Computed values

Formula, Symmetry, Functional, ωln including spin–orbit interaction [meV], "λL (clean limit, with SOC) [nm]", "ξ0 (clean limit, with SOC) [nm]", Twice the first moment of the Eliashberg function α²F(ω) with SOC [meV²]
Ca2 Ga1 Hg1, Fm-3m, PBEsol, 7.2, 43, 1406, 61